* SrThN2 (R-3m, No. 166): DD-r2SCANH with spin-orbit coupling calculated Eg 1.8 eV
* Ba2N3 (P-1, No. 2): r2SCAN+rVV10 net magnetization 0.0 μB/atom
* wakefieldite (yttrium orthovanadate), temperature: 600: Boltzmann equation in PET-MAD, on a structure that the potential relaxed and DFT didn't average lattice thermal conductivity at 600 K from the Boltzmann transport equation with a machine-learned potential 4.66 W/m-K, κL along the highest-κL direction (BTE, MLIP, 600 K) 6.50 W/m-K, smallest principal value of the MLIP-based BTE lattice thermal conductivity tensor at 600 K 3.74 W/m-K, κph anisotropy ratio (max/min, 600 K, MLFF + BTE) 1.74, directionally averaged lattice thermal conductivity κL of the isotopically pure crystal at 600 K from the phonon BTE with an ML potential 4.66 W/m-K, average phonon linewidth-to-frequency ratio at 600 K from the Boltzmann transport equation with a machine-learned interatomic potential 3.9 %
* PaNi (Cmcm, No. 63): r2SCAN meta-GGA mass density 13.17 g/cm3, energy relative to competing phases -35 meV per atom, cohesive energy per atom 5.84 eV/atom, DOS(EF) 1.07 per eV per atom
* LuGaF6 (R-3, No. 148): r2SCAN meta-GGA mass density 5.14 g/cm3, energy relative to competing phases 27 meV per atom, cohesive energy per atom 5.18 eV/atom
* Nb2Pt3Sn2Sb (Imm2, No. 44): r2SCAN meta-GGA ΔEf -0.5 eV/atom
* LaCoBe2 (R-3m, No. 166): DFT (PBEsol) ΔEf -0.1 eV/atom
* Si2As6O7 (R-3, No. 148): r2SCAN with independent particles and HSE06's gap, at 589 nm birefringence at 589 nm (if below the direct band gap) 0.376, refractive index n at 589 nm (below the direct band gap) 2.10
* K3Cu3P2 (R-3m, No. 166): r2SCAN+rVV10, for its lowest face surface formation energy per unit area 0.40 J m-2, E_vac − E_VBM for this surface 2.02 eV
* AlAsO4 (aluminium arsenate) (I-4, No. 82): r2SCAN meta-GGA ε_inf 2.29, min ω_opt(Γ) 141 cm-1, highest optical phonon frequency for q → 0 including the nonanalytic term 1034 cm-1
* trigonal lithium hexafluorozirconate: HSE06 hybrid DFT calculated Eg 9.2 eV
* Zr3CdC (Cmcm): r2SCAN+rVV10 net magnetization 0.0 μB/atom
* 2H-LiNbSe2 (P6_3/mmc, No. 194): r2SCAN meta-GGA mass density 5.87 g/cm3, cohesive energy per atom 4.51 eV/atom
* RbBiF4 (P4/mmm, No. 123): r2SCAN meta-GGA cell volume per atom 17 Å3/atom
* LiHg2In2 (I4/mmm, No. 139): r2SCAN+rVV10 mass density 9.65 g/cm3, energy relative to competing phases 14 meV per atom, cohesive energy per atom 1.84 eV/atom, DOS(EF) 0.36 per eV per atom
* YCuSe2 (P3m1, No. 156): HSE06 hybrid DFT calculated lowest direct bandgap 2.54 eV, mass density 5.49 g/cm3, energy relative to competing phases 8 meV per atom [experiment: YCuSe2 (trigonal, P-3): density 5.57 g/cm³ (X-ray)]
* TiO (titanium monoxide) (Pm-3m, No. 221): r2SCAN+rVV10 net magnetization 0.2 μB/atom
* SrTaN2 (R-3m): a learned potential, Reuss's bound at 300 K, on a structure that the potential relaxed and DFT didn't MLIP-predicted bulk modulus (Reuss average) at room temperature 190.5 GPa
* KY2S3 (P-3m1, No. 164): r2SCAN+rVV10, from the optical spectrum conduction-electron plasma energy 3.15 eV
* AgAuAl2Te4 (I-4): r2SCAN meta-GGA ΔEf -0.4 eV/atom
* MnZrN2 (P2/c, No. 13): r2SCAN meta-GGA mass density 6.19 g/cm3, energy relative to competing phases 60 meV per atom, cohesive energy per atom 5.86 eV/atom
* CsCuZrSe3 (Cmcm, No. 63): r2SCAN+rVV10 min ω_opt(Γ) 32 cm-1, highest optical phonon frequency for q → 0 including the nonanalytic term 248 cm-1, average polar-mode frequency ⟨ω⟩ 39 cm-1
* Li3PrSb2 (P-3m1, No. 164): r2SCAN meta-GGA cell volume per atom 23 Å3/atom
* MoSiO4 (I4_1/a, No. 88), treated as non-magnetic: r2SCAN meta-GGA mass density 5.71 g/cm3, cohesive energy per atom 5.82 eV/atom
* Na2TlBiSe4 (R-3m, No. 166): r2SCAN meta-GGA ΔEf -0.8 eV/atom
* chalcopyrite GaAlAs2 (I-42d): optB86b-vdW net magnetization 0.0 μB/atom
* Pd3Ga7 (Im-3m, No. 229): PBEsol, quasi-harmonic to first order average αL (PBEsol, 300–1000 K) 12.6 ppm/°C, direction-averaged linear CTE at room temperature from PBEsol 12.1 ppm/°C, Grüneisen γ (PBEsol, 300 K) 1.63, PBEsol thermal pressure coefficient at room temperature 3.92 MPa/K
* RbLuF4 (P4/mbm, No. 127): r2SCAN meta-GGA (remark: without LO-TO splitting) highest optical phonon frequency at Γ 581 cm-1
* Ca4PBr5 (C2/m, No. 12): r2SCAN+rVV10 mass density 3.28 g/cm3, energy relative to competing phases 3 meV per atom, cohesive energy per atom 4.11 eV/atom
* In4Sn (R-3m, No. 166): r2SCAN+rVV10, from the optical spectrum conduction-electron plasma energy 8.95 eV
* ordered Ga0.2Al0.8SbO4 (Cmmm, No. 65): r2SCAN meta-GGA cell volume per atom 10 Å3/atom
* CaBePH (P6_3mc, No. 186): r2SCAN meta-GGA ΔEf -0.8 eV/atom